DFT results

1. CH$_3$CH$_2$I(ads) → C$_2$H$_5$(ads) + I(ads) on Me-amd-precovered (3.1 nm⁻²) Ru(0001), 1.59 nm² cell, Me-amd: N,N'-dimethylacetamidinate: optB88-vdW//rev-vdW-DF2 (remark: the same calculation in rev-vdW-DF2 missed its lab check on clean surfaces' barriers) reaction barrier measured from the adsorbed reactant 0.32 eV, transition-state energy relative to the separately adsorbed products 1.59 eV